Simulation summary

[r2SCAN+rVV10 shifted to the HSE06 gap] Li2BiNpTe4 in P2/m: refractive index at 589 nm for light polarized at 8° to a = 3.86, n(589 nm) nearly ⊥ ab = 4.00, n (E ∥ b, λ = 589 nm) = 4.10
[r²SCAN] Ta4Ni5Sn5 in I-4: zz component of the Ta electric-field-gradient tensor in its principal axis system = 4.48 ×10²¹ V/m², Ta-site field-gradient asymmetry parameter = 0.69, absolute value of eQV_zz/h at the tantalum nucleus = 344 MHz, Ta NQR frequency ν_NQR (highest line) = 69.9 MHz